| Formula | Space group | Case | Functional | Remark | Result |
|---|---|---|---|---|---|
| WMo2S6 | - | sheet, +3% biaxial strain in its plane | HISS | - | ionization energy 6.40 eV |
| rhombohedral MgIn2SiO6 | R-3 | using the MgY2SiO6 cell parameters | DFT-PBEsol | - | elastic-constant Debye temperature TD 575.1 K |
| Ba2TiSnO6 | P4/mmm | on the lattice of Ba2ZrSnO6 | PET-MAD-S 1.6+D3(BJ) (machine-learned potential) | - | single-crystal elastic constant C44 99.93 GPa; isotropic Poisson ratio (VRH) 0.196; polycrystalline longitudinal elastic wave velocity vl 6.191 km/s; polycrystalline transverse sound velocity 3.806 km/s; elastic-constant Debye temperature TD 514.4 K |
| cubic VBiO3 | Pm-3m | - | DFT (LDA) | not the ground state; doubtful | average volume per atom 11.2 Å³ per atom |
| tetragonal FeNi6Zn | P4/mmm | - | MACE-MPA-0 (machine-learned potential) | - | lowest optical-branch frequency at the BZ center (negative for an imaginary mode) 139.6 1/cm |
| orthorhombic MnPd5 | Amm2 | +1.5% strain along the [100] axis, no transverse cell relaxation | DFT (r2SCAN) | - | magnetic moment per atom 0.00 μB per atom |
| tetragonal CeSn | I4_1/amd | - | DFT-PBEsol | without LO-TO splitting | maximum zone-center phonon frequency (no LO-TO splitting) 149 1/cm |
| orthorhombic MgCd2SnO4 | Imm2 | - | PET-MAD-S 1.6 (machine-learned potential) | - | average volume per atom 16.5 Å³ per atom |
| 1T-TaTe2 | P-3m1 | - | DFT (LDA) | - | DOS within ~0.2 eV of EF 0.582 states/eV per atom; Fermi-surface average of vF 5.393 10⁵ m/s |
| ordered MoSSe0.5Te0.5 | - | isolated sheet, +1.6% in-plane biaxial strain | MGGAC | doubtful | EA 4.86 eV |
| monoclinic PdNi3Sn3 | Cm | - | PBEsol+DMFT | - | calculated band gap 0.00 eV |
| cubic ordered KCd0.5Zn0.5F3 | Fm-3m | - | DFT (r2SCAN) | doubtful | hole conductivity effective mass (directional harmonic mean) 1.077 m0 |
| hexagonal PtZn2Sn | P6_3/mmc | - | DFT (r2SCAN) | - | average volume per atom 17.7 Å³ per atom |
| monoclinic Cd5ZnS2Te4 | Cm | - | Stillinger-Weber (force field) | - | lowest optical-branch frequency at the BZ center (negative for an imaginary mode) 51.10 1/cm |
| triclinic C11H17NO3 | P1 | - | DD-r²SCANH | - | calculated direct gap Eg,dir 7.753 eV |
| CsCl-type cobalt monosilicide | - | -4.5% biaxial strain parallel to (001) | r²SCAN+rVV10 | - | DOS within ~0.2 eV of EF 0.378 states/eV per atom; Fermi-surface average of vF 4.820 10⁵ m/s; spin polarization ratio near the Fermi energy -23.91 %; largest atomic spin magnetic moment 0.632 μB; strain-induced change in total energy 18.93 meV atom⁻¹; average of the two in-plane principal stresses (tension taken as positive) -4.849 GPa |